DFT results

Crystal & Case & Method & Remark & Result \\
\hline
a Ga dangling bond (backed by three N) near the interface of Si3N4 on the polar faces of GaN & 0.6 Å into the GaN from interface 1, the Ga face, (0001), of GaN against Si3N4, total charge 0, reaction: Ga-H + H′2 → Ga-H′ + HH′ & RPBE + transition-state theory with a kT/h prefactor & one path at one site in one model; not checked against measurements & log10 k_f (k_f in s⁻¹, ZPE-corrected) at 125 °C -0.9; log10 k_f (k_f in s⁻¹, ZPE-corrected) at 400 °C 4.9; log10(k_reverse [s⁻¹]) at 125 °C, incl. ZPE -1.0; log10(k_reverse [s⁻¹]) at 400 °C, incl. ZPE 4.9 \\
near-interface C dangling bond with three Si neighbours in SiO₂ on the polar 4H-SiC surfaces & 0.8 Å into the 4H-SiC from interface 2, the C face, (000-1), of 4H-SiC against SiO2, total charge 0, reaction: C• + NH3 → C-NH2 + H & LC-ωPBE + transition-state theory with a kT/h prefactor & one path at one site in one model; not checked against measurements & log10 k_f (k_f in s⁻¹, ZPE-corrected) at 125 °C -29.4; log10 k_f (k_f in s⁻¹, ZPE-corrected) at 400 °C -11.9; log10(k_reverse [s⁻¹]) at 125 °C, incl. ZPE -5.1; log10(k_reverse [s⁻¹]) at 400 °C, incl. ZPE 2.5 \\
oxygen vacancy near the a-SiO₂/a-InGaZnO₄ interface (model 2) & 5.4 Å into the amorphous SiO2 from interface 1, total charge 0, reaction: Si-Si + HCl → Si-Cl + H-Si & HISS + transition-state theory with a kT/h prefactor & one path at one site in one model; may include a change elsewhere in the stack; not checked against measurements & log10 k_f (k_f in s⁻¹, ZPE-corrected) at 125 °C -10.1; log10 k_f (k_f in s⁻¹, ZPE-corrected) at 400 °C -0.5; log10(k_reverse [s⁻¹]) at 125 °C, incl. ZPE -5.8; log10(k_reverse [s⁻¹]) at 400 °C, incl. ZPE 2.1 \\
O_3≡Si• defect near the SiO₂/Si(001) interface (model 2) & 2.6 Å into the amorphous SiO2 from interface 1, total charge +1, reaction: Si-H + H on an anion → bare Si + H2 & HSE06 + transition-state theory with a kT/h prefactor & one path at one site in one model; the reactants have a lower arrangement; this method missed its lab check & log10 k_f (k_f in s⁻¹, ZPE-corrected) at 125 °C 0.9; log10 k_f (k_f in s⁻¹, ZPE-corrected) at 400 °C 6.0 \\
Si dangling bond (backed by three O) near the interface of nitrided SiO2 on Si0.75Ge0.25(110) strained to Si & 6.1 Å into the amorphous SiO2 from interface 1, total charge 0, reaction: Si• + H2 → Si-H + H & r2SCAN + transition-state theory with a kT/h prefactor & one path at one site in one model; the same calculation in HSE06 missed its lab check & log10 k_f (k_f in s⁻¹, ZPE-corrected) at 125 °C 8.6; log10 k_f (k_f in s⁻¹, ZPE-corrected) at 400 °C 10.6 \\
an N dangling bond (backed by two Si) near the interface of Si3N4 on the polar faces of Al0.25Ga0.75N & 3.3 Å into the amorphous Si3N4 from interface 2, the N face, (000-1), of Al0.25Ga0.75N against Si3N4, total charge 0, reaction: N• + H2 → N-H + H & HSE06 + transition-state theory with a kT/h prefactor & one path at one site in one model; the released atom ends up bonded, not free; an end point may not be fully relaxed; more than one step, with one saddle converged; the reactants have a lower arrangement; not checked against measurements & log10 k_f (k_f in s⁻¹, ZPE-corrected) at 125 °C 9.2; log10 k_f (k_f in s⁻¹, ZPE-corrected) at 400 °C 11.0 \\
O vacancy in the vicinity of the a-InGa₃Zn₂O₈/a-Al₂O₃ interface & 0.3 Å into the amorphous InGa3Zn2O8 from interface 1, total charge 0, reaction: the O vacancy + H2 → 2 H on its cations & HISS + transition-state theory with a kT/h prefactor & one path at one site in one model; not checked against measurements & log10 k_f (k_f in s⁻¹, ZPE-corrected) at 125 °C -5.5; log10 k_f (k_f in s⁻¹, ZPE-corrected) at 400 °C 2.2 \\
O vacancy in the vicinity of the a-InGaZn₄O₇/a-Al₂O₃ interface & 1.4 Å into the amorphous InGaZn4O7 from interface 2, total charge +2, reaction: H in the O vacancy + H on a nearby anion → the vacancy + H2 & r2SCAN + transition-state theory with a kT/h prefactor & one path at one site in one model; not checked against measurements & log10 k_f (k_f in s⁻¹, ZPE-corrected) at 125 °C 3.7; log10 k_f (k_f in s⁻¹, ZPE-corrected) at 400 °C 7.7; log10(k_reverse [s⁻¹]) at 125 °C, incl. ZPE 9.1; log10(k_reverse [s⁻¹]) at 400 °C, incl. ZPE 10.9 \\
near-interface trivalent silicon (two Si back bonds, one O back bond), HfO₂/SiO₂ bilayer on Si(001) & 0.6 Å into the Si from interface 1, the upper (001) face of Si against SiO2, total charge 0, reaction: Si-Cl + H2O → Si-OH + HCl & r2SCAN + transition-state theory with a kT/h prefactor & one path at one site in one model; the bonds that change differ from those named; not checked against measurements & log10 k_f (k_f in s⁻¹, ZPE-corrected) at 125 °C 8.3; log10 k_f (k_f in s⁻¹, ZPE-corrected) at 400 °C 10.4; log10(k_reverse [s⁻¹]) at 125 °C, incl. ZPE -27.3; log10(k_reverse [s⁻¹]) at 400 °C, incl. ZPE -10.7 \\
a Si dangling bond (backed by two Ge and one Si) near the interface of HfO2/SiO2 on Si0.75Ge0.25(001) strained to Si & 0.6 Å into the Si0.75Ge0.25 from interface 4, the lower (001) face of Si0.75Ge0.25 against SiO2, total charge 0, reaction: Si• + HCl → Si-Cl + H & HSE06 + transition-state theory with a kT/h prefactor & one path at one site in one model; a route with other bond changes is lower; the released atom ends up bonded, not free; not checked against measurements & log10 k_f (k_f in s⁻¹, ZPE-corrected) at 125 °C 7.9; log10 k_f (k_f in s⁻¹, ZPE-corrected) at 400 °C 10.2; log10(k_reverse [s⁻¹]) at 125 °C, incl. ZPE 3.1; log10(k_reverse [s⁻¹]) at 400 °C, incl. ZPE 7.4 \\